formula, system, method, maximum PF/τ at 300 K [×10¹⁰ W/(m K² s)], maximum PF/τ at 600 K [×10¹⁰ W/(m K² s)], maximum PF/τ at 900 K [×10¹⁰ W/(m K² s)]
alpha-Zr2O(PO4)2, electrons as charge carriers, HSE06+SOC, 10, 14, 17